Crystal; Symmetry; measured; Method; Result
NiMnTaO6; #102; -; r2SCAN+U; "unsigned on-site spin magnetic moment (Ni, w/ SOC) 1.17 μ_B; unsigned on-site spin magnetic moment (Mn, w/ SOC) 2.65 μ_B; net spin moment with SOC 4.00 μB per formula unit"
Na2CoHfF8; #65; -; r2SCAN+U; "Co–F nearest-neighbor distance 1.89 Å; Hf–F nearest-neighbor distance 1.99 Å; Na–F nearest-neighbor distance 2.21 Å"
C7H13NO2; #2; -; r2SCAN+rVV10; energy separation between the two highest valence bands 0.01 eV
Ba2Lu2O5; #123; -; GW (G0W0@r2SCAN); calculated band gap E_g 3.80 eV
Bi2S6O21; P-1; -; r2SCAN shifted to the HSE06 gap with spin–orbit coupling; "long-wavelength refractive index 1.78; ε_inf 3.16; refractive index at 589 nm 1.81; long-wavelength Δn 0.034; optical birefringence at 589 nm 0.037; V-number 38"
Zr3Ti2Bi3; #193; -; r²SCAN; "m(Zr) 0.24 μ_B; m(Ti) 0.08 μ_B"
Ba2CaCr2F14; #13; -; r2SCAN+U shifted to the HSE06 gap; "photon energy hν at the 1 per micron onset of direct absorption 2.98 eV; calculated absorption edge offset above E_g 0.04 eV; photon energy hν at the 10 per micron onset of direct absorption 5.33 eV; direct absorption coefficient at 589 nm 0.00 per μm; theoretical maximum power conversion efficiency of a 0.5 μm thick solar cell from direct absorption 3.5 %"
IrVSe4; Cm; -; r2SCAN+rVV10; "CIELAB lightness L* 70; CIELAB a* -1; b* coordinate in CIELAB colour space -3; C* 3"
Ca4AgSn3; #123; -; r²SCAN; "CIELAB lightness L* 80; CIELAB a* 1; b* coordinate in CIELAB colour space 3; C* 3"
Y2ScGe2; #127; -; r²SCAN; "magnetisation μ_0M 0.055 T; DOS spin polarization at E_F 1 %"
Sr2NiBr6; #14; -; r2SCAN+U+rVV10 shifted to the HSE06 gap; "long-wavelength refractive index 1.91; ε_inf 3.64; refractive index at 589 nm 1.95; long-wavelength Δn 0.010; optical birefringence at 589 nm 0.012; V-number 27"
Ba2CaPt2; Immm; -; r²SCAN; "CIELAB lightness L* 68; CIELAB a* 2; b* coordinate in CIELAB colour space 0.00; C* 2"
Li2CaMnCl6; #146; -; HSE; calculated minimum direct band gap 6.14 eV
Cs2HfBr4Cl2; #12; -; r2SCAN+rVV10; "average QTAIM charge of Cs 0.87 e; average QTAIM charge of Hf 2.39 e; average QTAIM charge of Br -0.67 e; average QTAIM charge of Cl -0.71 e"
Se (selenium); #154; "Se (hexagonal, P3121): cohesive energy 2.25 eV per atom; Se (phase not stated): density 4.81 g/cm³ (printed as specific gravity)"; r2SCAN+rVV10; "E_above_hull 21 meV atom⁻¹; cohesive energy 2.68 eV atom⁻¹; D_calc 4.64 g cm⁻³"
Rb2Li2PuO4; #12; -; r²SCAN; mean atomic volume 15.1 Å^3/atom